First-principles data

Q: What does r²SCAN-D4//ωB97X-D3(BJ) give for gaseous Zn(OiPr) (name: isopropoxozinc) (remark: not checked against measurements; the ion is at best metastable)?
A: The AIE is 8.10 eV.

Task: estimate the PBE0-D3(BJ)//ωB97X-D3(BJ) result for gaseous ZrCl(OMe) (name: chloro(methoxo)zirconium) (remark: not checked against measurements; a ground state's spin is unsure).
Answer: AIE 6.44 eV, EA_v 0.76 eV and adiabatic electron affinity EA_ad 0.88 eV

Q: What does ωB97M-V//ωB97X-D3(BJ) give for gaseous CH3C(O)OCH2 (remark: not checked against measurements; a structure keeps a stray imaginary mode)?
A: The AIE is 7.15 eV.

Q: What does B2GP-PLYP-D3(BJ)//ωB97X-D3(BJ) give for gaseous SiFBr2 (name: dibromofluorosilyl radical)?
A: The AIE is 7.89 eV.

Task: estimate the B2GP-PLYP-D3(BJ)//ωB97X-D3(BJ) result for gaseous BiMe2 (name: dimethylbismuth).
Answer: AIE 7.14 eV

Q: What does r²SCAN-D4//ωB97X-D3(BJ) give for gaseous Fe(CO)5 (name: pentacarbonyliron) (remark: the double hybrid and the other functionals disagree)?
A: The AIE is 8.18 eV.

Q: What does r²SCAN-D4//ωB97X-D3(BJ) give for gaseous CF3Cl (name: chlorotrifluoromethane)?
A: The AIE is 12.13 eV.

Q: What does CCSD(T)//ωB97X-D3(BJ) give for gaseous CuBr (name: copper monobromide) (remark: not checked against measurements; includes a large, rough spin-orbit shift)?
A: The AIE is 9.56 eV.

Task: estimate the PBE0-D3(BJ)//ωB97X-D3(BJ) result for gaseous Ni(OH)(Me-amd) (name: (N,N'-dimethylacetamidinato)(hydroxo)nickel) (remark: not checked against measurements; a ground state's spin is unsure).
Answer: AIE 7.35 eV

Q: What does B2GP-PLYP-D3(BJ)//ωB97X-D3(BJ) give for gaseous ZrF(OH) (name: fluoro(hydroxo)zirconium) (remark: not checked against measurements; a ground state's spin is unsure)?
A: The AIE is 6.66 eV, the EA_v is 0.73 eV and the adiabatic electron affinity EA_ad is 0.83 eV.

Task: estimate the r²SCAN-D4//ωB97X-D3(BJ) result for gaseous RhFCl (name: chlorofluororhodium) (remark: not checked against measurements; a ground state's spin is unsure).
Answer: AIE 10.23 eV

Q: What does ωB97M-V//ωB97X-D3(BJ) give for gaseous SnF4(CO) (name: carbonyltetrafluorotin) (remark: not checked against measurements; DFT may falsely share the charge between the ion's pieces)?
A: The adiabatic ionization energy (cation is a weakly bound complex of fragments) is 12.37 eV.